First-principles data

- Co<sub>17</sub>Th<sub>2</sub> (space group R-3m): r²SCAN D(E<sub>F</sub>) 1.02 per eV per atom
- TiPt2Ga2 (space group Pmmn): r²SCAN D(E<sub>F</sub>) 0.47 per eV per atom
- Al<sub>4</sub>CuMg (space group Cmcm): r²SCAN D(E<sub>F</sub>) 0.31 per eV per atom
- MgNY<sub>3</sub> (space group R-3c): r²SCAN D(E<sub>F</sub>) 0.51 per eV per atom
- YGaGe (space group Cc): r²SCAN D(E<sub>F</sub>) 0.11 per eV per atom
- CoCu<sub>2</sub>Ni<sub>5</sub> (space group I4/mmm): r²SCAN D(E<sub>F</sub>) 0.61 per eV per atom
- CuHfZn<sub>2</sub> (space group Cmcm): r²SCAN D(E<sub>F</sub>) 0.43 per eV per atom
- Ge<sub>2</sub>PdSr (space group Cmcm): r²SCAN D(E<sub>F</sub>) 0.44 per eV per atom
- CuGe<sub>2</sub>Mg<sub>3</sub> (space group Pnma): r²SCAN D(E<sub>F</sub>) 0.33 per eV per atom
- GaMnPd<sub>3</sub> (space group C2/c): r²SCAN D(E<sub>F</sub>) 0.33 per eV per atom
- B<sub>3</sub>NiW<sub>3</sub> (space group Cmcm): r²SCAN D(E<sub>F</sub>) 0.28 per eV per atom
- AuPtSc<sub>2</sub> (space group Pmc2<sub>1</sub>): r²SCAN D(E<sub>F</sub>) 0.64 per eV per atom
- ordered BaTe<sub>0.5</sub>Se<sub>1.5</sub> (space group Immm): r²SCAN+rVV10 D(E<sub>F</sub>) 0.15 per eV per atom
- AlGaMo (space group P-1): r²SCAN D(E<sub>F</sub>) 0.22 per eV per atom
- MgNiZn (space group Imma): r²SCAN D(E<sub>F</sub>) 0.42 per eV per atom
- Ce<sub>2</sub>Ir<sub>4</sub>Si<sub>3</sub>Ta (space group P-4m2): r²SCAN D(E<sub>F</sub>) 0.85 per eV per atom